Calculated properties

With RPBE against the same mixture relaxed again, we obtain for Ti2NbO6 [P-31m] (compare: mixture) a RPBE formation energy with respect to the mixture of competing phases of 79 meV/atom.

Calculations on BaLa4Ti4O15 [P3c1, No. 158] with DFT (r2SCAN) yield a ρ_calc of 6.14 g/cc, an energy above the convex hull of competing phases of 11 meV/atom and a cohesive energy (E_coh) of 6.89 eV/atom.

With DFT (r2SCAN), we obtain for Zr3Ti2Si3 [P63/mcm, No. 193] a shear modulus G of 97 GPa and an E-modulus of 236 GPa.

Calculations on ZnInAsTe [R3m] with DFT (r2SCAN) yield a total magnetic moment per atom of 0.00 μB per atom.

With r2SCAN0, we obtain for CuSi23O48 [P1, No. 1] a computed band gap of 3.25 eV.

With DFT (r2SCAN), we obtain for Lu7Nb8CrC16 [P-1, No. 2] a ρ_calc of 9.35 g/cc, an energy above the convex hull of competing phases of 34 meV/atom, a cohesive energy (E_coh) of 7.07 eV/atom and a density of states at the Fermi level of 0.14 per eV per atom.

With r2SCAN+rVV10, we obtain for ordered Cd0.8Zn0.2Te (1 3 0) [I-4, No. 82] a surface energy per unit area of 0.48 J/m^2.

Calculations on ordered Mg0.875Cd0.125Ta2O6 [Fmmm, No. 69] with hybrid DFT (HSE06) yield a heat of formation of -2.92 eV/atom.

With band alignment in G0W0 (on r2SCAN's bands), we obtain for ordered Ba0.25Sr0.75TiO3 (1 1 0) [Im-3m, No. 229] (remark: about 0.4 eV less on a face of like energy; a learned potential puts a cut that couldn't be used 0.15 J/m² lower) an E_vac − E_VBM at the G0W0 level of 7.19 eV and an E_vac − E_CBM (G0W0, most stable face) of 3.57 eV.

Calculations on HfNbC [Pmn21] with DFT (r2SCAN) yield a shear modulus G of 108 GPa and an E-modulus of 277 GPa.

Calculations on AgZnB4C16N16 [C2/m, No. 12] with r2SCAN+rVV10 yield a ρ_calc of 1.81 g/cc, an energy above the convex hull of competing phases of 639 meV/atom and a cohesive energy (E_coh) of 5.74 eV/atom.

Calculations on Mg4TiN4 [Cmcm, No. 63] with r2SCANh yield a computed min. direct gap of 3.23 eV, a ρ_calc of 3.08 g/cc and an energy above the convex hull of competing phases of 125 meV/atom.